Calculations on Ti3Mo3Al2 in Pmm2 with LDA (remark: doubtful: it includes the strain energy of another functional's geometry) yield a heat of formation of -0.2 eV/atom. Calculations on SrCa2LaNi in P4/mmm with MS1 yield a heat of formation of -0.1 eV/atom.